Computed values

[DFT (r2SCAN)] Ru (ruthenium metal) (Fm-3m, #225), compressed along the [111] axis, cell otherwise free to relax (remark: past the first instability in r2SCAN): separation r(Ru–Ru) of the neighboring atoms pulled apart most under compression to 16% strain = 2.880 angstrom